Computed values

| formula | space group | case | functional | remark | result | experiment |
|---|---|---|---|---|---|---|
| Cs₂Pb₂Br₅Cl | I4/mmm, #139 | - | DFT (PBEsol) | doubtful: the cell and its end members may not have kept one structure | formation energy referenced to the Pm3̄m phases of CsPbBr₃ and CsPbCl₃ 1.122 meV per atom | - |
| alpha-tin monoxide | P4/nmm, #129 | 2D sheet, 3L | DFT (LDA) | - | valence band maximum below the vacuum level 4.58 eV | SnO (P4/nmm): ionisation energy = 4.65 eV (film, p-type, measured in air, photoelectron spectroscopy in air) |